Computed values

r2SCAN with hybrid band edges run on interface between a-Al0.7Si0.3O0.37N0.86 and GaN (remark: a learned potential made the glass; this method missed its lab check) finished: ΔEv (barrier for holes) = -0.119 eV
r2SCAN+rVV10 with HSE06 band edges run on Cu(111)/LaAsTe(101) (remark: this method failed a lab check: a barrier's change between two metals on one substrate) finished: φBp = 0.28 eV
r2SCAN with HSE06 band edges run on film of Ru on Ga2AsP(001) (remark: this method failed a lab check: a barrier's change between two contacts on one III–V crystal; this method failed a lab check: a barrier's change between two nitrides or other such compounds on Si or Ge) finished: φBp = 0.76 eV
r2SCAN with hybrid band edges run on interface between a-Nb0.6Si0.4O2.3 and GaN (remark: a learned potential made the glass; this method missed its lab check) finished: ΔEv (barrier for holes) = 1.701 eV
r2SCAN+rVV10 with HSE06 band edges run on RhSi(110)/PtAs2(110) (remark: this method failed a lab check: a barrier's change between two metals on one substrate) finished: φBp = 0.40 eV
r2SCAN+rVV10 with HSE06 band edges run on TaN(11-20) (P-62m)/BaAgSb(11-20) (remark: this method failed a lab check: a barrier's change between two metals on one substrate) finished: φBp = -0.20 eV
r2SCAN with hybrid band edges run on interface between a-Sr0.8Nb0.2O1.3 and GaN (remark: a learned potential made the glass; this method missed its lab check) finished: ΔEv (barrier for holes) = 0.221 eV
r2SCAN with hybrid band edges run on interface between a-Ti0.8Si0.2O1.71N0.19 and GaN (remark: a learned potential made the glass; this method missed its lab check) finished: ΔEv (barrier for holes) = 0.68 eV
r2SCAN+rVV10 with HSE06 band edges run on Tc(10-11)/Sr3BiN(100) (remark: this method failed a lab check: a barrier's change between two metals on one substrate) finished: φBp = 0.27 eV
r2SCAN with hybrid band edges run on interface between a-Zr0.8Dy0.2O1.9 and GaN (remark: a learned potential made the glass; 4f levels left out; this method missed its lab check) finished: ΔEv (barrier for holes) = 0.891 eV